Task: estimate the transition-state theory on HSE06-D3(BJ)//r2SCAN+rVV10 with a ωB97M-V cluster correction result for the reaction SiH2Cl2(g) → SiH2Cl* + Cl* (dissociative adsorption; SiH2Cl goes to the Si atom and Cl to the Ga atom) at the two atoms of one dimer (bare Si and bare Ga) on otherwise H-terminated Si(001)-(2×1) (2.36 nm² cell) (remark: r2SCAN+rVV10 missed its lab check on barriers).
Answer: decadic logarithm of the rate per available site in 1/s, from the gas phase over the barrier, at 1 Torr and 400 °C 0.5, decadic logarithm of the rate per available site in 1/s, from the gas phase over the barrier, at 1 Torr and 600 °C 0.8, decadic logarithm of the rate per available site in 1/s, from the gas phase over the barrier, at 1 Torr and 800 °C 1.1, decadic logarithm of the rate per available site in 1/s, from the gas phase over the barrier, at 1 Torr and 1000 °C 1.3, log10 of the rate constant in s⁻¹ from the adsorbed state at 400 °C 7.9 and log10 of the rate constant in s⁻¹ from the adsorbed state at 600 °C 8.9

Task: estimate the RPBE//rev-vdW-DF2 result for conversion of surface-bound cyclo[CCCH(O)CHCH] to cyclo[CCCCH(O)CH] by O adatoms, with OH* as co-product, on Ru(10-15).
Answer: E_act vs. separately adsorbed reactants 1.70 eV

Task: estimate the HSE06 on r2SCAN geometries result for an O atom (bonded to 1 In, 2 Ga and 1 Zn; 2.85 Å from the defect) at interstitial H (charge +1; as a hydroxyl; nearest metals Zn at 2.3 Å, In at 2.5 Å, Zn at 2.6 Å, Ga at 2.6 Å and Zn at 2.8 Å) in InGaZnO4 with an amorphous structure (remark: such values missed their lab check; a learned potential made the glass).
Answer: oxygen-17 quadrupolar coupling C_Q -2.17 MHz

Q: What does GGA-PBEsol give for barium incorporated on the magnesium sublattice (Ba_Mg) in MgO (neutral)?
A: The shortest Ba–O distance around Ba (×6) is 2.34 angstrom and the harmonic barium–oxygen stretch constant for the 6 closest oxygen atoms is 8.8 eV/Å².

Task: estimate the TASK result for extra H atom at an interstitial site near the amorphous HfO2/amorphous InGa3Zn2O8 interface (0.6 Å into the amorphous InGa3Zn2O8 from interface 2, bonded to 1 O at charge +1, bonded to 1 Ga + 1 Hf at charge -1) (remark: one site in one model; the same calculation in HSE06 missed its lab check).
Answer: effective Hubbard correlation energy U of the defect at charge 0 -4.68 eV

Q: What does ωB97M-V//r2SCAN+rVV10 give for Nb(NtBu)(NEt2)3 adsorbed on α-cristobalite SiO2(101) with 4.9 single silanols per nm² (coverage 0.61 per nm², intact) (remark: the same calculation in r2SCAN+rVV10 missed its lab check; at best metastable, as a reacted form is lower in r2SCAN+rVV10)?
A: The E_ad (negative values indicate attraction to the surface) is -1.24 eV.

Q: What does r2SCAN+rVV10 give for Ce_Zr at the 180° domain wall on (010) in polar orthorhombic ZrO2 (space group Pca2_1) (with the tetragonal pattern kept and the polar layers in register, charge 0, defect at (0, 0, 0) of the non-polar parent's cell, one defect per 54 Å² of wall) (remark: not checked against measurements)?
A: The binding energy of the defect to the domain wall, positive for attraction is 0.266 eV and the magnitude of the energy change of the defect from one domain to the other is 0.000 eV.

Q: What does r2SCAN ΔSCF on r2SCAN+rVV10 geometries give for a C atom (bonded to 3 H and Si; one of 3 alike) of intact adsorbed SiHMe3 on clean (001) face of TiSi2 in the C54 structure (coverage 0.64 per nm²) (remark: its lab check passed, but had no case like this; the thin slab distorts; the surface is metastable, as it has a lower form; at best metastable, as a reacted form is lower; the hole is probably overscreened in this small cell)?
A: The binding energy E_b of the carbon 1s level with respect to the Fermi energy after calibration to one experimental line is 285.03 eV.

Task: estimate the rev-vdW-DF2 result for the CH3CH(CH3)NCH2 adsorbate on a Ni/Si-terminated NiSi(010) slab (bulk axes b < a < c) (remark: this method missed its lab check on binding energies).
Answer: G_ads (harmonic), 10 Pa, 200 °C -1.10 eV, G_ads (harmonic), 10 Pa, 300 °C -0.81 eV and G_ads (harmonic), 10 Pa, 400 °C -0.53 eV

Q: What does r2SCAN+rVV10 give for SiH3(NMe2) adsorbed on Si(100)-(2×1), with one F on each dimer atom (coverage 0.85 per nm², intact) (remark: at best metastable, as a reacted form is lower in r2SCAN+rVV10)?
A: The surface deformation energy is 0.03 eV, the adsorbate deformation energy is 0.02 eV, the adsorbate-surface interaction energy relative to the deformed fragments is -0.55 eV and the nonlocal dispersion contribution to the adsorption energy is -0.25 eV.

Q: What does HSE06 on r2SCAN geometries give for an In atom (bonded to 6 O; 3.74 Å from the defect) at an O vacancy holding two H (charge +2; as one H on metal and a hydroxyl; the missing O was bonded to 4 In; nearest metals In at 1.9 Å, In at 2.2 Å, In at 2.3 Å, In at 2.5 Å and In at 3.7 Å) in In2O3 with an amorphous structure (remark: such values missed their lab check, which had only other elements; a learned potential made the glass)?
A: The ¹¹⁵In quadrupole coupling C_Q (eQV_zz/h) is -143 MHz.

Q: What does r2SCAN-D4//ωB97X-D3(BJ) give for dissociative ionization of gaseous SiHCl3 into SiCl3 + H⁺ + 2 e⁻ by electron impact (remark: not checked against measurements)?
A: The thermochemical threshold at 0 K is 17.28 eV.

Task: estimate the r2SCAN+rVV10 result for the reaction N(surface) + 3/2 F2(g) → 3 F(surface) + 1/2 N2(g) on reconstructed bare β-Si3N4(0001) after substitution of F for N (1.3 N sites per nm², 3 F per site) (1.50 nm² cell) (remark: not checked against measurements; a rebuilt layer, which a real surface needn't reach; its edge-sharing tetrahedra may be unusually reactive).
Answer: ΔE_r averaged over coverage from 0 to this value -16.35 eV

Task: estimate the r2SCAN+rVV10//rev-vdW-DF2 result for the reaction CH3* → CH2* + H* on Al/Rh-terminated RhAl(110) (remark: the same calculation in rev-vdW-DF2 missed its lab check).
Answer: activation barrier relative to the adsorbed reactant 0.70 eV

Task: estimate the ωB97X-D3(BJ) result for the gas-phase reaction Mo(cyclo[CH2CHCHCHCHCHCH])(CO)2 + SiH3OH → MoH(cyclo[CH2CHCHCHCHCHCH])(OSiH3)(CO)2 (second reactant: a molecular model of a lone silanol, in its smallest model; surface modeled: silica).
Answer: Hirshfeld charge on Mo in the product 0.43 e

Task: estimate the PBE0-D3(BJ)//ωB97X-D3(BJ) result for dissociative electron capture by gaseous ReCl3 to give ReCl2⁻ and atomic chlorine (remark: not checked against measurements).
Answer: thermochemical threshold at 0 K 1.29 eV

Q: What does r2SCAN ΔSCF on r2SCAN+rVV10 geometries give for a Si atom (bonded to N and 3 C) of intact adsorbed SiMe3(NEt2) on clean (110) surface of molybdenum (coverage 0.89 per nm²) (remark: not checked against measurements)?
A: The initial-state part of the Si 2p3/2 shift (relative to Si bonded to N and 3 C in gaseous SiMe3(NEt2), after adding the adsorbate-free surface's work function) is 2.01 eV.

Q: What does rev-vdW-DF2//r2SCAN+rVV10 give for acetic acid adsorbed on bare copper(111) (0.88 nm² cell) (remark: this method missed its lab check on desorption)?
A: The ΔE_ads for the molecularly adsorbed state (negative = stable) is -0.47 eV.

Q: What does r2SCAN meta-GGA give for the vacancy-silicon pair (V_In–Si_In) in InP (in the lowest form on its migration path) (remark: this method missed its lab check)?
A: The defect relaxation volume in charge state -2 at E_F = E_VBM is -37.4 Å3 and the relaxation volume (charge state -2, electron reservoir at the CBM) is -64.8 Å3.

Q: What does transition-state theory on HSE06-D3(BJ)//r2SCAN+rVV10 give for the reaction SiMe3(NMe2) → SiMe3* + NMe2* (with further changes of bonds; SiMe3(NMe2) = (dimethylamino)trimethylsilane) on hydroxylated monoclinic HfO2(-111), with 2.3 terminal OH and 2.3 bridging OH per nm² (1.31 nm² cell, gas at 10 Pa) (remark: r2SCAN+rVV10 missed its lab check on sticking probabilities; a lower path may exist; with estimated vibrations)?
A: The common logarithm of the forward reaction rate coefficient (per second, from the adsorbed state) at 250 °C is 0.7.

Task: estimate the HISS result for missing O atom with N added, near the boundary of amorphous Al2O3 on amorphous InGaZn4O7 (0.2 Å into the amorphous InGaZn4O7 from interface 2) (remark: one site in one model; a metastable level in HSE06; the glass itself may hold the carrier; the same calculation in HSE06 missed its lab check).
Answer: thermodynamic transition level ε(+2/+1) relative to the valence band maximum of amorphous InGaZn4O7 3.19 eV

Q: What does harmonic transition-state theory on optB88-vdW//rev-vdW-DF2 give for the reaction SiCl4* → SiCl3* + Cl* on Si-terminated HfSi(210) (axes b < c < a) (remark: the same calculation in rev-vdW-DF2 missed its lab check on barriers; the saddle is mainly another motion than the bond's breaking)?
A: The log10 of the rate constant of the forward reaction in s⁻¹ at 200 °C is 9.8, the log10 of the rate constant of the forward reaction in s⁻¹ at 300 °C is 10.3, the log10 of the rate constant of the forward reaction in s⁻¹ at 400 °C is 10.6, the log10 of the reverse rate constant in s⁻¹ at 300 °C, per site at unit coverages is -9.8 and the log10 of the reactive uptake coefficient per gas-surface collision at T = 300 °C is -0.1.

Q: What does ωB97M-V//ωB97X-D3(BJ) give for dissociative electron capture by gaseous ReO3 to give ReO2 + O⁻ (remark: not checked against measurements)?
A: The thermochemical threshold at 0 K is 4.90 eV.

Q: What does ωB97X-D3(BJ) give for the abstraction AlCl3(g) + CH3(g) → AlCl2(g) + CH3Cl(g)?
A: The charge on Al in the first product from Hirshfeld population analysis is 0.41 e, the new C–Cl bond length in the second product is 1.77 angstrom, the Mayer bond order of the new C-Cl bond in the second product is 0.97 and the Hirshfeld charge at the C center of the second product is -0.08 e.

Q: What does RPBE ΔSCF on r2SCAN+rVV10 geometries give for a C atom (bonded to 3 H and Si; one of 2 alike) of intact adsorbed SiMe2(NMe2)2 on clean (110) surface of tungsten (coverage 0.88 per nm²) (remark: its lab check passed, but had no case like this; at best metastable, as a reacted form is lower)?
A: The binding energy E_b of the carbon 1s level with respect to the Fermi energy after calibration to one experimental line is 284.63 eV.

Task: estimate the ωB97M-V//ωB97X-D3(BJ) result for the gas-phase DI process e⁻ + RhCl(NH2) → 2e⁻ + RhCl⁺ + NH2 (remark: not checked against measurements; a ground state's spin is unsure).
Answer: thermochemical threshold at 0 K 11.39 eV

Q: What does HSE06 on r2SCAN geometries give for a Zn atom (bonded to 4 O; 3.66 Å from the defect) at an O vacancy (charge 0; the missing O was bonded to 2 In and 2 Zn; nearest metals Zn at 1.6 Å, Zn at 1.7 Å, In at 1.9 Å, In at 2.6 Å and Ga at 3.4 Å) in amorphous In-Ga-Zn oxide (In:Ga:Zn = 2:1:2) (remark: such values missed their lab check; a learned potential made the glass; the sign means little, as η is near 1)?
A: The C_Q(⁶⁷Zn) is -27.5 MHz.

Task: estimate the rev-vdW-DF2 result for two-layer HfSe2 with antiparallel alignment and atomic planes ordered AbC AcB from bottom to top (at -2% biaxial strain, sites lettered from the bottom, anions in capitals) (remark: not checked against measurements; rough, as the gap is nearly or fully closed).
Answer: E_VBM − E_vac (top side) -5.350 eV and CB edge position vs. top vacuum level -5.228 eV

Task: estimate the HSE06 hybrid DFT result for wurtzite-type AlN with strontium substituted on 12.5% and tin on 12.5% of the cation sites (stress-free, one quasi-random Al36Sr6Sn6N48 cell) (remark: the same calculation in r2SCAN+rVV10 missed its lab check).
Answer: electromechanical coupling factor kt² 4.3 %

Q: What does PBEsol ΔSCF on r2SCAN+rVV10 geometries give for a surface As atom (bonded to H and 3 Ga; 1.6 Å below the surface's top heavy atom; one of 6 alike) of GaAs(110), with one OH on each top Ga and one H on each top As (remark: its lab check passed, but had no case like this; the surface is metastable, as it has a lower form)?
A: The As 3d5/2 BE shift from the substrate signal is 0.46 eV.

Task: estimate the r2SCAN on HSE06 geometries result for iron incorporated on the titanium sublattice (Fe_Ti) in anatase TiO2 (charge +2, spin 2, about Cs symmetry, nucleus: O with 3 Ti at 1.91 to 2.00 Å, 4.28 Å from the atom with the most spin, mean of 2 alike) (remark: a lower, rearranged state exists; in a test radical the isotropic part was over 25% off the all-electron value).
Answer: a_iso(¹⁷O) -2.08 MHz and oxygen-17 anisotropic hyperfine constant b, defined by A∥ = a + 2b -1.62 MHz

Task: estimate the HISS result for interstitial O in amorphous Ga-Zn oxide (Ga:Zn = 1:5) (at a site where it rests at charge 0 as a peroxide ion, with O bonded to Zn at 1.94 Å, Zn at 2.00 Å, and O bonded to Zn at 1.96 Å, Zn at 1.97 Å, Fermi level at the conduction band minimum, against ½O2) (remark: a learned potential made the glass; not checked against measurements, and a related check on crystals missed; one site in one model).
Answer: formation energy in charge state 0 0.61 eV and formation energy in charge state -2 -2.49 eV